Simulation summary

* BrCCa2IN2 (Cm, monoclinic): LAK mean atomic volume 23.9 A^3/atom
* AsCu3Se2Te2 (C2, monoclinic): LDA average DOS within approximately ±0.2 eV of the Fermi level 0.405 states/eV per atom
* ordered Zr1.5Ti0.5PS2 (Pm, monoclinic): r2SCAN+D3(BJ) mean atomic volume 20.0 A^3/atom
* NbWRuCu (Pmm2): HISS average DOS within approximately ±0.2 eV of the Fermi level 0.587 states/eV per atom, average electron speed at the Fermi level 4.331 10⁵ m/s
* ordered In0.2Ga0.6Al0.2N (R3m, rhombohedral), +0.8% equibiaxial strain in (0001): PET-OMat-S (machine-learned potential) strain-induced change in total energy 1.741 meV/atom, direction-averaged in-plane stress σ_ip (positive for tension) 2.789 GPa
* ordered In0.125Sc0.125Al0.75N (P3m1, trigonal): r2SCAN calculated direct gap E_g,dir 1.912 eV
* magnesium orthosilicate (P-3m1, trigonal), (0001) in-plane biaxial strain of +3%, no out-of-plane cell relaxation: DD-RSH-CAM calculated direct gap E_g,dir 8.752 eV [expt.: unstrained Mg2SiO4 (forsterite, Pnma): optical gap 7.5 eV (single crystal, onset of absorption, possibly excitonic, band gap may be higher, optical transmission)]
* Ta2AsPO10 (P-4m2): r2SCAN mean atomic volume 12.3 A^3/atom
* B2Ba3O12Ti3 (P-62m, hexagonal), +0.8% equibiaxial strain in (0001): mBJ calculated band-gap energy 3.10 eV
* AlCdN3Si (P21, monoclinic), -3% equibiaxial strain in (100): HSE06 (remark: without LO-TO splitting) highest Γ-point phonon frequency 953 cm^-1
* MgZr (P4/nmm): RPA@r2SCAN heat of formation -0.01 eV per atom
* ordered Cs0.5Rb0.5H2N (Pm, monoclinic), +3% equibiaxial strain in (001): PBEsol calculated band-gap energy 1.90 eV